r2SCAN+D3(BJ) run on Ga4NPAs2 (I-42m), (100) surface, 13.3 Å film finished: surface energy = 1.48 J/m²
r2SCAN+SOC run on hexagonal Ti-Zn-Ga compound TiZnGa (112̄0) (P6̄m2), 8.4-Å-thick slab finished: surface energy = 1.55 J/m²
PET-OMat-S (machine-learned potential) run on SrCuSb (P63/mmc), (11-20) surface, 6.7 Å film finished: surface energy = 0.75 J/m²
DFT-PBEsol run on MgLaPd2Zn (I-4m2), (100) surface, 4.0 Å film finished: surface energy = 1.14 J/m²
r2SCAN+SOC run on tetragonal La-Ag-Cu compound La₂AgCu (110) (P4/mmm), 7.9-Å-thick slab finished: surface energy = 0.86 J/m²
DFT-HSE06 run on Sn3Si6C (Imm2), (010) surface, 5.9 Å film (remark: doubtful: it includes the strain energy of another functional's geometry) finished: surface energy = 1.07 J/m²
HISS run on tetragonal Ga4 Ge1 Sb2 Te1 (100) (I4̄2m), 9.0-Å-thick slab (remark: doubtful: it includes the strain energy of another functional's geometry) finished: surface energy = 0.89 J/m²
DFT-r2SCAN run on orthorhombic W-Ag compound W₅Ag (100) (Cmmm), 9.1-Å-thick slab finished: surface energy = 2.76 J/m²